Computed values

Crystal & Case & Functional & Remark & ²⁷Al C_Q [MHz] & Atomic spin population (Voronoi partitioning) [electrons] \\
\hline
corundum (aluminum oxide) & Cu substitutional on Al, charge 0, spin 1, about C3 symmetry, nucleus: Al with 6 O at 1.86 to 1.97 Å, 2.79 Å from the atom with the most spin, mean of 3 alike & DD-PBE0 on HSE06 geometries & - & 1.58 & -0.003 \\
AlN (aluminum nitride) & P substitutional on Al, charge -3, spin 1/2, about C1 symmetry, nucleus: Al with 4 N at 1.85 to 1.90 Å, 5.64 Å from the atom with the most spin & PBEsol on HSE06 geometries & this charge is never the stable one & 3.18 & 0.003 \\